Computed values

Compound, Space group, Theory, Remark, Magnetic moment [μB/atom]
Ni6La6P17, I-43m, r²SCAN, -, 0.00
BeCN2, Cmme, r²SCAN, -, 0.00
wurtzite ZnS, P6_3mc, PBE, -, 0.00
BiPbCs, Pc, r²SCAN, -, 0.00
Ti2CaB6, P6/mmm, PBE, -, 0.00
AlO3H3, R3c, r²SCAN+rVV10, -, 0.00
MnNBr, Pmmn, r²SCAN+rVV10, -, 1.00
Cu2PbSr2O5, Cm, r²SCAN, -, 0.00
FeMnTi2, Fm-3m, r²SCAN, the magnetic order is undecided, 0.48
MoGd2O4N, C2/m, PBE, -, 0.00
Sn2CdBaSe6, P1, r²SCAN+rVV10, -, 0.00
Heusler GaPd2Sc, -, PBE, -, 0.00
RbP2ON3, P2_1, r²SCAN+rVV10, -, 0.00
NpGeO4, I4_1/amd, PBE, -, 0.50
MnOF2, Cmc2_1, r²SCAN+rVV10, the magnetic order is undecided, 0.75
C2N2S2ClF3, P-1, r²SCAN+D4, -, 0.00
AlLuO3, R3c, PBE, -, 0.00
Fe2TlSe2, C2/m, r²SCAN, -, 0.00
PdMnK2Cl6, P2_1/c, r²SCAN+U, -, 0.30
Tl2Ag3CsP2, R-3m, r²SCAN+rVV10, -, 0.00
IrB, I41md, r²SCAN, -, 0.00
ZrH, Pm-3, r²SCAN, -, 0.00
As4TeSe5, P1, r²SCAN+rVV10, -, 0.00
AcBiFe2O6, R3, r²SCAN+rVV10, -, 0.00
NaBiAl2O6, R3, r²SCAN, -, 0.00
3C-GaP, -, HSE06, -, 0.00
Mg4Mn5As6O24, P2_1/c, r²SCAN, -, 0.00
Fe10Mn3Mg3As8, P4mm, r²SCAN, -, 0.65
SiO2, P4_122, r²SCAN, -, 0.00
Fe2SrSi2, I4/mmm, r²SCAN, -, 0.00
β-AlLi5O4, -, r²SCAN, -, 0.00
CdNa2F4, Cmmm, r²SCAN, -, 0.00